Simulation summary

Formula  Symmetry  Case  Method  Remark  Result
MoNbCN  #11  -  DFT-PBEsol  -  elastic Debye temperature 611.2 K
CsBiS2  #160  -  DFT-PBEsol  -  elastic constant C13 25.96 GPa; elastic constant C33 76.38 GPa; elastic constant C44 21.24 GPa; Poisson's ratio (Hill average) 0.279; longitudinal speed of sound in a polycrystal 3.458 km/s; transverse speed of sound in a polycrystal 1.913 km/s
Ir5Ni  #123  -2% (110) biaxial strain  vdW-DF  -  density of states within about 0.2 eV of the Fermi level 1.130 states/eV per atom; energy relative to the unstrained cell 18.18 meV/atom; mean in-plane stress, positive in tension -10.41 GPa
Ag5Sn  #10  -  MS2  -  computed band gap 0.00 eV
KCaBN2  #119  -  DFT-r2SCAN  without LO-TO splitting  top optical phonon 1663 cm⁻¹
In2Al2AsBi3  P3m1  -  LAK  -  volume 35.0 Å³ per atom
TaRe2MoP4  #156  -  SCAN  -  volume 14.4 Å³ per atom
Rb2PbCd2Se4  #12  +2% axial strain in the [010] direction  DFT-r2SCAN  -  volume 31.9 Å³ per atom
RbCdP  #187  -  HLE16  -  mean electron mass 0.12 electron masses
bismuth antimonate (BiSbO4)  #1  -  DFT-r2SCAN  -  density 8.048 g/cm³; mean distance to the nearest neighbour 2.027 Å; lattice constant a 5.007 Å; lattice constant b 5.506 Å; lattice constant c 6.578 Å; mean distance from Bi to its 4 nearest neighbours 2.179 Å
Hf2MoAu  #123  -  TPSS  -  density of states within about 0.2 eV of the Fermi level 0.759 states/eV per atom; mean Fermi velocity 4.178 10⁵ m/s
Sn3Pb2Si3  P3m1  -0.5% biaxial strain in the (10-10) plane  PBEsol+D3(BJ)  -  volume 29.4 Å³ per atom
In3As2  P-3m1  -  DFT-r2SCAN  -  density of states within about 0.2 eV of the Fermi level 0.333 states/eV per atom
WTi3C4  #38  -  DFT-HSE06  -  lowest optical phonon at the zone centre (negative if imaginary) 131.4 cm⁻¹
Ag2CdGeTe2Se2  C2  -  DFT-PBEsol  -  energy of formation -0.18 eV per atom
LuCu4Au  #216  -  DFT-HSE06  -  bulk modulus 116 GPa
InAl  Cmcm  -  DFT (LDA)  -  mean Fermi velocity 11.28 10⁵ m/s
CsCl-type NiMn  -  +3% axial strain in the [111] direction  MEAM (force field)  without LO-TO splitting  top optical phonon 316 cm⁻¹
Ca2SnTe3  Immm  -1% uniaxial strain along [010]  DFT-r2SCAN  -  lattice constant a 4.524 Å; lattice constant b 6.321 Å; lattice constant c 13.63 Å; density 4.956 g/cm³; mean distance to the nearest neighbour 3.161 Å; shortest distance from Sn to its first shell of neighbours 3.161 Å
PtCoO2  R-3m  +3% shear strain between [1-100] and [11-20]  DFT-r2SCAN  -  electron-phonon coupling constant λ 0.066; electrons' mean free path at 300 K 62.56 nm
Ga3Al2N4P  Cm  -  DFT-HSE06  doubtful: it includes the strain energy of another functional's geometry  energy of formation -0.75 eV per atom
AlB2P2Sb  #156  -  PET-MAD-S 1.6 (machine-learned potential)  without LO-TO splitting  top optical phonon 721 cm⁻¹
AuAg  #51  -  DFT-r2SCAN  -  volume 17.4 Å³ per atom
GeSn6C  P3m1  -1.2% biaxial strain in the (0001) plane  DFT-HSE06  -  computed band gap 0.00 eV